* a-Hf0.6Nd0.4O1.1N0.47/4H-SiC gate stack: r²SCAN with hybrid band edges (remark: a learned potential made the glass; this method failed a lab check: barrier for electrons; 4f levels left out) conduction band offset (insulator relative to the semiconductor) -0.147 eV
* BaZrO3/BaSnO3 heterojunction, coherently strained to (001)-oriented BaZrO3: a dielectric-dependent hybrid with spin–orbit coupling ΔEv (first layer relative to the second layer) 0.0910 eV, computed Eg(first layer) 5.16 eV, computed Eg(second layer) 2.64 eV
* rhombohedral RbTmS2(10-14)/cubic AlSb(110): r²SCAN+rVV10 with HSE06 band edges (remark: 4f levels left out) ΔEv (film relative to the substrate) -1.61 eV, ΔEc (film relative to the substrate) 0.0152 eV
* R-3 MgTiO3(01-12) on P63/mmc CuAlO2(11-20): r²SCAN+rVV10 work of separation (WoS) 1.82 J/m2, d_min (film–substrate) 1.77 Å, interface dipole potential -0.276 eV
* cubic RbBr(110)/rhombohedral RbTmO2(10-14), coincidence cell 2: r²SCAN+rVV10 with HSE06 band edges (remark: 4f levels left out) ΔEv (film relative to the substrate) -1.53 eV, ΔEc (film relative to the substrate) -1.28 eV
* Er2Ir6B (331) surface (Fm-3m): GGA-PBEsol E_vac − EF 4.3 eV
* cubic Li2Se(111) grown on rhombohedral KBrO3(11-20): r²SCAN+rVV10 work of separation (WoS) 0.433 J/m2, d_min (film–substrate) 1.91 Å, interface dipole potential 0.249 eV
* fcc Rh(111) grown on tetragonal MnIr(101): r²SCAN+rVV10 work of separation (WoS) 5.19 J/m2, d_min (film–substrate) 2.66 Å, ΔΦ (film relative to the substrate) 0.246 eV
* 1L WSe2 supported on Ru(11-20): r²SCAN+rVV10 work of separation without relaxation 1.45 J/m2, interfacial spacing 2.27 Å, work function Φ of the contact 4.44 eV, vacuum level with the sheet relative to that without it -0.131 eV
* In3ZrSn3O12 (R3): r²SCAN average volume per atom 12 Å³ per atom
* tetragonal CrO2(100) grown on bcc Na(100), coincidence cell 2: r²SCAN+rVV10 work of separation (WoS) 2.85 J/m2, d_min (film–substrate) 2.21 Å, ΔΦ (film relative to the substrate) 3.76 eV
* Pmn21 Cu3PSe4(010) on I4/mmm Rb2HgO2(101): r²SCAN+rVV10 work of separation (WoS) 0.265 J/m2, d_min (film–substrate) 3.29 Å, interface dipole potential 1.13 eV
* Lu2Hf4Ga3C3 (Cmcm): r²SCAN average volume per atom 17 Å³ per atom
* Fm-3m Al(100) on C2/c NdB3O6(10-1): r²SCAN+rVV10 d_min (film–substrate) 2.55 Å, interface dipole potential 0.482 eV
* monoclinic Nb2O5(100) grown on trigonal GaPO4(0001), coincidence cell 2: r²SCAN+rVV10 d_min (film–substrate) 1.80 Å, interface dipole potential -1.24 eV
* tetragonal MoSi2(101) grown on rhombohedral Al2O3(0001): r²SCAN+rVV10 d_min (film–substrate) 1.82 Å, interface dipole potential 1.35 eV